Simulation summary

| compound | case | functional | remark | ¹⁷O NMR quadrupolar coupling parameter C_Q [MHz] |
|---|---|---|---|---|
| amorphous InGaZnO4 (cooled at 3 K/ps) | O atom (bonded to 2 In, 1 Ga and 1 Zn at 1.86 to 2.42 Å), defect-free, quenched sample 3 | r2SCAN with semicore states | such values missed their lab check; a learned potential made the glass | 5.19 |